Computed values

With HSE06+D3(BJ), we obtain for Tl2O [R-3m, No. 166] (+1.5% strain applied along the [11-20] axis) a calculated Eg (direct) of 1.196 eV.

With GGA-PBEsol, we obtain for ZrSiSe4 [I4_1/amd, No. 141] an average electron effective mass of 0.23 m_0.

With LDA, we obtain for ordered Mg0.5Cd0.5Zn2Rh4Ge [I4/mmm, No. 139] a calculated E_gap of 0.0 eV.

Calculations on GaAl3P4 [Amm2] with evGW@r2SCAN yield a calculated Eg (direct) of 2.560 eV.